DFT results

Formula; Symmetry; Case; Functional; Remark; Thin-film resistivity at 295 K (5 nm thick) [μΩ cm]; Thin-film resistivity at 295 K (10 nm thick) [μΩ cm]; Thin-film resistivity at 295 K (20 nm thick) [μΩ cm]
CaIn₄Ni; Cmcm, #63; (111) single crystal, transport along [10-1], fully diffuse surface scattering (p = 0); r²SCAN + a Boltzmann size-effect model; "not checked against measurements; its bulk resistivity comes from a calculation that missed its lab check"; 30.8; 22.4; 17.9